Computed values

formula; system; functional; remark; result
an adlayer of IrCp on Al/Ir-terminated IrAl(110); 1.02 nm² cell; RPBE//rev-vdW-DF2; not checked against measurements; "mean formation energy per adsorbate (1.0 per nm², against Ir(s), CH4(g) and H2(g)) 6.50 eV; mean formation energy per adsorbate (2.0 per nm², against Ir(s), CH4(g) and H2(g)) 6.75 eV; mean formation energy per adsorbate (2.9 per nm², against Ir(s), CH4(g) and H2(g)) 6.91 eV; mean formation energy per adsorbate (3.9 per nm², against Ir(s), CH4(g) and H2(g)) 7.12 eV"
the third transition state in the aqueous oxidation of the Si-H bond of Si(GeH3)2(OH)-H (a cluster model of SiGe) by peracetic acid; "3 further explicit waters, etchant at 1 mol/L, multistep oxidation; at this point: H-O forms, Si-H breaks, O-O breaks and 3 H transfers"; ωB97M-V/SMD//B3LYP-D4; -; "Si-H Wiberg bond order (bond to the leaving group) 0.59; intrinsic atomic orbital charge on the central Si 0.87 e; intrinsic atomic orbital charge on the leaving H -0.15 e"
Si(110) covered with adsorbed H; band of the Ge-H stretch of GeH bonded to three Si (one mode per cell) at the reacting site before the step H* + H* → H2(g) (at two bonded surface atoms (Si-H and Ge-H)), lateral cell size 1.3 nm²; r2SCAN+rVV10; -; "harmonic wavenumber 2063 cm-1; anharmonic wavenumber (Morse estimate) 1982 cm-1; harmonic wavenumber with D in place of H 1468 cm-1"
gaseous MoCl4(OH); name: tetrachloro(hydroxo)molybdenum; ωB97M-V//ωB97X-D3(BJ); -; "change in the cation's energy on relaxing from the neutral's geometry -0.34 eV; change in the anion's energy on relaxing from the neutral's geometry -0.38 eV"
layered hexagonal phase of Al0.75Sc0.25N with an yttrium cation fraction of 16.7%, constrained to stay flat; epitaxially strained to the (0001) plane of the wurtzite phase at 0% biaxial strain, single Al28Sc12Y8N48 SQS; r2SCAN+rVV10; -; "volume per cation site 22.64 Å³; c/a ratio 1.389; mean in-plane stress (positive if tensile) -19.5 GPa"
H transfer from HCOOH* to hfac* to form Hhfac* and HCOO* on the Ir(111) surface; Hhfac: hexafluoroacetylacetone (enol), hfac: hexafluoroacetylacetonate; harmonic transition-state theory on r2SCAN+rVV10//rev-vdW-DF2; the same calculation in rev-vdW-DF2 missed its lab check on barriers; log10 of the backward rate constant in s⁻¹ (300 °C, per site at unit coverages) 7.8
tetragonal (P42/nmc) ZrO2 with Si on 6.25% of the cation sites; clamped to the polar phase's (001) plane at +1% biaxial strain, in its own lowest orientation, one quasi-random Zr30Si2O64 cell; DFT (r2SCAN); "not checked against measurements; the tetragonal cell is distorted, and is tetragonal only on average"; "shortest edge of the pseudocubic cell 5.045 Å; middle edge of the pseudocubic cell 5.110 Å; longest edge of the pseudocubic cell 5.382 Å"
gaseous Al(C2H5)2F; 10 Pa partial pressure, N2 buffer gas at 100 Pa; unimolecular rate theory on ωB97M-V//PBE0-D3(BJ); this method missed its lab check on main-group rates; "log10 of the total one-step unimolecular decomposition rate in s⁻¹ (100 °C) -8.1; log10 of the total one-step unimolecular decomposition rate in s⁻¹ (200 °C) -3.7; log10 of the total one-step unimolecular decomposition rate in s⁻¹ (300 °C) -0.8; log10 of the total one-step unimolecular decomposition rate in s⁻¹ (400 °C) 1.3; temperature at which the total one-step unimolecular decomposition rate reaches 0.01 s⁻¹ 255 °C"
Mn substituting for Al at the Σ5 (310)[001] symmetric tilt grain boundary in CsCl-type RuAl; substituting for Al 2.0 Å from the boundary plane, one solute atom per 0.84 nm²; DFT (r2SCAN); not checked against measurements; segregation energy from a substitutional site in bulk RuAl (negative if bound) 0.30 eV
SiH(NMe2)3 adsorbed on a free monolayer of MoS2, with one top S in 16 missing; 0.72 intact molecules per nm²; RPBE-D3//r2SCAN+rVV10; "not checked against measurements; the gap nearly closes, so it's sensitive to the cell and method"; adsorption energy (negative if bound) -0.75 eV
gas-phase ion-pair formation e⁻ + AlCl2(NHMe) → AlCl2⁻ + NHMe⁺ (rearranged) + e⁻; -; PBE0-D3(BJ)//ωB97X-D3(BJ); not checked against measurements; thermochemical threshold energy at 0 K 7.91 eV
amorphous-phase InGaZnO4; reaction In-O + H2O → In-OH + H-O of one molecule with one In-O bond, at one 2.27 Å bond picked as typical, with the attacked In bonded to 6 O, and the leaving O to 2 Ga, 1 Zn and 1 In at angles of 95°, 96° and 96° to the bond; r2SCAN on r2SCAN+rVV10 geometries; "not checked against measurements; a learned potential made the glass; other bonds change too; the search is unsure in glasses with a metal"; energy of the molecule beside the bond before it reacts (relative to the free gas and the empty glass) 0.46 eV
SiH3(NMe2) adsorbed on hydroxylated monoclinic HfO2(-111), with 2.3 terminal OH and 2.3 bridging OH per nm²; coverage 0.76 per nm², intact; r2SCAN+rVV10; -; "shortest bond from adsorbate N to surface Hf 2.50 Å; shortest bond from adsorbate H to surface Hf 2.08 Å; shortest bond from adsorbate Si to surface O 1.80 Å; largest change in Si-H bond length on adsorption 0.242 Å; largest change in Si-N bond length on adsorption 0.146 Å; largest change in C-N bond length on adsorption 0.033 Å"
amorphous mixed oxide of indium, gallium and zinc in the atomic proportions 4:2:3; "Ga atom (bonded to 4 O; 3.08 Å from the defect) at interstitial H (charge -1; as a hydroxyl; nearest metals Zn at 2.5 Å, In at 2.7 Å, In at 2.7 Å, In at 2.9 Å and Ga at 3.1 Å)"; LAK on r2SCAN geometries; "such values missed their lab check; a learned potential made the glass; it may ionize in a larger cell; metals trap two of the electrons, and in HSE06 such forms are almost never as stable as charge +1"; quadrupole coupling C_Q of ⁷¹Ga -23.6 MHz
the gas-phase protolysis Ir(MeCp)(chd) + HI → Ir(chd)I + MeCpH; MeCpH: 1-methylcyclopentadiene, chd: 1,3-cyclohexadiene; ωB97X-D3(BJ); -; "Ir-C distance (reacting bond in the first reactant) 2.18 Å; Ir-C Mayer bond order (reacting bond in the first reactant) 2.12; Hirshfeld charge on the Ir in the first reactant 0.15 e; H-I distance (reacting bond in the second reactant) 1.61 Å; H-I Mayer bond order (reacting bond in the second reactant) 0.99"
gaseous Fe(CO)2; name: dicarbonyliron; B2GP-PLYP-D3(BJ)//ωB97X-D3(BJ); "not checked against measurements; the double hybrid and the other functionals disagree; spin-contaminated"; vertical electron affinity -0.07 eV